amorphous Ga-Zn-O with Ga:Zn = 1:5, Zn atom (bonded to 4 O; 3.95 Å from the defect) at an O vacancy (charge 0; the missing O was bonded to 1 Ga and 3 Zn; nearest metals Zn at 1.4 Å, Zn at 1.8 Å, Zn at 1.9 Å, Ga at 3.0 Å and Zn at 3.4 Å) by HSE06 on r²SCAN geometries (remark: such values missed their lab check; a learned potential made the glass; includes a lasting rearrangement of the glass) => QCC C_Q for Zn-67 31.4 MHz